Calculated properties

Task: estimate the r2SCAN+rVV10 result for an F atom (bonded to Hf, and to Zr of the surface; one of 2 alike) of intact adsorbed HfF4 on hydroxylated monoclinic ZrO2(-111), with 4.5 bridging OH per nm² (coverage 0.75 per nm²) (remark: a bond of the surface opens).
Answer: bond length F-Hf 2.00 Å, bond length F-Zr (to the surface) 2.27 Å and height above the adsorbate-free surface's top heavy atom 0.7 Å